Task: estimate the LAK result for Zr5AlSb3 in P6_3/mcm, no. 193 (r2SCAN structure).
Answer: resistivity–mean free path product for transport along a, constant-λ approximation 32.7 ×10⁻¹⁶ Ω m², resistivity–mean free path product for transport along c, constant-λ approximation 30.0 ×10⁻¹⁶ Ω m² and ratio λ/⟨σ⟩ of mean free path to direction-averaged conductivity (constant λ) 31.7 ×10⁻¹⁶ Ω m²

Task: estimate the r2SCAN result for the P6₃mc phase of ZnO with 2.08% of its zinc atoms replaced by gallium (8.8×10²⁰ cm⁻³) (periodic array of neutral dopants, at the undoped r2SCAN lattice, no spin-orbit coupling) (remark: not checked against measurements).
Answer: penetration of the Fermi level into the conduction band 1.061 eV

Task: estimate the ωB97M-V//ωB97X-D3(BJ) result for the product complex of the gas-phase abstraction MoF6 + H → MoF5 + HF (doublet) (remark: not checked against measurements).
Answer: relative enthalpy at 298 K (vs. separated reactants) -254.5 kJ mol⁻¹

Q: What does RPBE + transition-state theory with r2SCAN vibrations give for the Si adatom on Si-terminated C49 TiSi2(021) (ideal cut) (remark: the same calculation in r2SCAN missed its lab check on pure metals' adatoms; another, rearranged cut of this plane is lower; this ideal face wouldn't be stable in equilibrium)?
A: The log10 of the [100]-direction defect diffusion coefficient in cm²/s at 300 °C is -5.3.

Q: What does transition-state theory on PBEsol with r2SCAN+rVV10's prefactor give for a single Cu atom adsorbed on a pseudomorphic Pd bilayer on Mo(110) (remark: not checked against measurements; the adatom is partly embedded, or the surface buckles under it; probably depends on the cell's size; the added element's arrangement is assumed; the prefactor is assumed, and may be tenfold off)?
A: The surface exchange rate per path for the adatom at 25 °C is 0.00058 s⁻¹, the surface exchange rate per path for the adatom at 100 °C is 0.87 s⁻¹, the surface exchange rate per path for the adatom at 250 °C is 3600 s⁻¹ and the surface exchange rate per path for the adatom at 400 °C is 370000 s⁻¹.

Task: estimate the r2SCAN-D4//ωB97X-D3(BJ) result for gas-phase dissociative attachment (e + Ni(CO)(PF3) → PF3 + Ni(CO)⁻) (remark: not checked against measurements).
Answer: E_th (thermochemical, 0 K) 1.06 eV

Q: What does r2SCAN-D4//PBE0-D3(BJ) give for the gas-phase reaction Cr(CO)5(SMe2) → Cr(CO)5 + Me2S (remark: this method missed its lab check)?
A: The bond dissociation enthalpy at 298 K is 143.6 kJ mol⁻¹.

Task: estimate the transition-state theory on optB88-vdW//r2SCAN+rVV10 result for the reaction Ru(tmm)(CO)3 → C7H5O3Ru* + H* (by C-H scission; Ru(tmm)(CO)3 = tricarbonyl(trimethylenemethane)ruthenium) at a full inhibitor layer of acetylacetone (enol) (bound by Hacac → C5H7O2* + ½ H2; 2.7 per nm²), less one molecule per cell, on bare W(110) slab (1.48 nm² cell, gas at 10 Pa) (remark: not checked against measurements; with estimated vibrations).
Answer: Arrhenius activation energy at 250 °C, relative to the adsorbed state 0.45 eV, log10 k_fwd (k_fwd in s⁻¹, adsorbed reactant) at 250 °C 8.8, log10 of the backward rate constant (s⁻¹) at 250 °C 8.0 and log10 of the reactive sticking probability at 250 °C 0.0

Q: What does r2SCAN give for amorphous Al2O3 sandwiched between W(110) electrodes, with extra oxygen at an areal density of 6.2 atoms/nm² (interface 2) (remark: one small model of the interface; the same calculation in HSE06 failed its lab check)?
A: The conduction band offset between the metal Fermi level and the oxide, E_CBM − E_F is 1.24 eV.

Q: What does optB88-vdW//r2SCAN+rVV10 give for HfCl4 adsorbed on a full inhibitor layer of butylphosphonic acid (bound by BuPO3H2 → PC4H10O3* + ½ H2; 5.7 per nm²), less one molecule per cell, on bare Ru(0001) slab (1.57 nm² cell) (remark: not checked against measurements; the reference layer relaxed to a lower form)?
A: The adsorption energy for molecular (undissociated) adsorption, negative if favorable is -0.48 eV.

Task: estimate the r2SCAN result for the titanium–fluorine complex (Ti_Hf–F_O) in zircon-type HfSiO4 (charge +1, Cs symmetry, local vibrational mode: the only one, mainly a stretch of Si-F, in a phonon gap).
Answer: mode kinetic energy fraction on the defect F 0.53, mode KE fraction on one Si (1.65 Å from defect F) 0.35 and tilt of the defect F atom's oscillation direction away from the c-axis 62 degrees

Task: estimate the optB88-vdW//r2SCAN+rVV10 result for the reaction N-H* + Ru(EtCp)2 → N-Ru(EtCp)* + EtCpH (Ru(EtCp)2 = bis(ethylcyclopentadienyl)ruthenium) at a full inhibitor layer of CF3COOH (bound by CF3COOH + NH2* → C2O2F3* + NH3; 3.4 per nm²) on amorphous Si3N4 surface with 4.3 NH2 nm⁻² and 4.3 NH nm⁻² (1.16 nm² cell) (remark: not checked against measurements; its edge-sharing tetrahedra may be unusually reactive; one patch of a glass that a learned potential made; the slab has a lower form).
Answer: apparent activation energy relative to the separated reactants 2.97 eV, activation energy from the adsorbed state 3.93 eV, ΔE‡ shift of the TS level by the inhibitor (inhibited − uninhibited, best site on each) 1.68 eV, reaction energy to the adsorbed products, relative to the separated reactants 1.75 eV and reaction energy to the fully separated products, referenced to the separated reactants 2.21 eV

Task: estimate the scalar-relativistic CCSD(T) result for an isolated pair of neutral He and Si atoms (lowest electronic state found, head-on collision, by centre-of-mass energy) (remark: not checked against measurements).
Answer: minimum interatomic separation R_min in a collision at 1000 eV 0.1648 Å and minimum interatomic separation R_min in a collision at 3000 eV 0.0822 Å

Q: What does r2SCAN give for an added Rb atom in organosilicate glass (SiCOH), methyl-to-silicon ratio 2:3 (charge +1, Fermi level at mid-gap, mean over cells' lowest sites) (remark: not checked against measurements; the glass is a bond-switching model)?
A: The dissolution energy relative to bulk Rb is -2.07 eV and the formation energy with μ_Rb set to the energy of an isolated Rb atom is -2.81 eV.

Task: estimate the DD-RSH-CAM result for niobium on the indium site (Nb_In) in InAl7N8 in Cm, no. 8 (an ordered alloy) (remark: a further charge may be stable).
Answer: upper limit of the stable charge-state range 2 e and lower limit of the stable charge states 0.00 e

Q: What does HSE06 on r2SCAN geometries give for an H atom (neighbours Ga at 1.90 Å (which has 4 O), In at 2.01 Å (6 O); nearest O at 2.42 and 2.50 Å) at interstitial H (charge -1; as H on metal; nearest metals Ga at 1.9 Å, In at 2.0 Å, Zn at 2.5 Å, In at 3.0 Å and In at 3.1 Å) in a-InGaZnO (In:Ga:Zn = 2:1:1) (remark: such values missed their lab check, which had only other elements; a learned potential made the glass; usually not the lowest form at this charge)?
A: The quadrupolar coupling C_Q(²H) is 0.032 MHz and the EFG asymmetry parameter η is 0.69.